Simulation summary

* CTiW (P3m1), -2% isotropic strain within the (10-10) plane: DFT (PBEsol) density of states within about 0.2 eV of the Fermi level 0.383 states/eV per atom, mean Fermi velocity 2.388 10⁵ m/s, energy relative to the unstrained cell 15.59 meV/atom, mean in-plane stress, positive in tension -10.11 GPa
* NbMoS4, sheet: BLYP density of states within about 0.2 eV of the Fermi level 0.516 states/eV per atom
* GeSn7 (P-43m): optB88-vdW density of states within about 0.2 eV of the Fermi level 0.103 states/eV per atom
* Ge5Pb3 (P3m1): DFT (PBEsol) density of states within about 0.2 eV of the Fermi level 0.174 states/eV per atom
* GeSi3Ti3Zr (Pm), -0.75% isotropic strain within the (010) plane: DFT (PBEsol) density of states within about 0.2 eV of the Fermi level 0.286 states/eV per atom, energy relative to the unstrained cell 1.507 meV/atom, mean in-plane stress, positive in tension -2.126 GPa
* RuO2 (P42/mnm), +2.4% biaxial strain in the (001) plane, other dimensions held: DFT (PBE) density of states within about 0.2 eV of the Fermi level 0.646 states/eV per atom
* Ag2GaSn (Fm-3m), at 12 GPa: DFT (r2SCAN) density of states within about 0.2 eV of the Fermi level 0.383 states/eV per atom, mean Fermi velocity 12.51 10⁵ m/s
* LaScGe (I4/mmm), on the lattice of LaScSb: DFT (PBE) (remark: doubtful: the average over energy may be far from the value at the Fermi level itself, and can even change the other way) density of states within about 0.2 eV of the Fermi level 1.419 states/eV per atom
* Se4Ta (P4/mcc): DFT (PBE) (remark: doubtful) density of states within about 0.2 eV of the Fermi level 0.285 states/eV per atom
* Al4Ni3Pt (P4/mmm): DFT (PBE) density of states within about 0.2 eV of the Fermi level 0.415 states/eV per atom
* A15 SiV3 (Pm-3n), +2% isotropic strain within the (001) plane: DFT (r2SCAN) density of states within about 0.2 eV of the Fermi level 1.273 states/eV per atom
* NbTiN2 (P-6m2): rSCAN density of states within about 0.2 eV of the Fermi level 0.456 states/eV per atom, mean Fermi velocity 3.647 10⁵ m/s
* CsCl-type CaPd (Pm-3m): DFT (r2SCAN) density of states within about 0.2 eV of the Fermi level 0.346 states/eV per atom
* TiTaO4 (Cmmm): DFT (r2SCAN) density of states within about 0.2 eV of the Fermi level 0.446 states/eV per atom, spin polarisation near the Fermi level 72.88 %, largest spin moment on one atom 0.399 μB
* GaSiV6 (Pm-3), -4.5% isotropic strain within the (001) plane: LAK density of states within about 0.2 eV of the Fermi level 1.102 states/eV per atom, energy relative to the unstrained cell 54.22 meV/atom, mean in-plane stress, positive in tension -18.11 GPa
* Br2FeP2Ta (P-6m2): DFT-LDA density of states within about 0.2 eV of the Fermi level 0.533 states/eV per atom